Computed values

Formula & Space group & System & Method & Result & measured \\
\hline
Hf2AlN MAX phase & P63/mmc & - & HSE12 & near-Fermi-level density of states (DOS, window half-width ≈ 0.4 eV) 0.265 states/eV per atom & - \\
fcc Ir & Fm-3m & (311) surface, 3.5 Å film & hybrid DFT (HSE06) & electron work function 5.13 eV & Ir (fcc, Fm-3m): work function 5.27 eV (298 K) \\